Calculated properties

Compound & Case & Functional & Remark & Result \\
\hline
gaseous N2H & name: diazenyl radical & ωB97X-D3(BJ) & the neutral has a lower form & ω_1 (harmonic, 3 modes in ascending order) 1121 cm-1; ω_2 (harmonic, 3 modes in ascending order) 1929 cm-1; ω_3 (harmonic, 3 modes in ascending order) 2922 cm-1 \\
cleavage of the InCl$_3$–AsH$_3$ bond in gas-phase InCl$_3$(AsH$_3$) & - & r2SCAN-D4//ωB97X-D3(BJ) & not checked against measurements & energy required to break the bond at T = 0 K 0.58 eV \\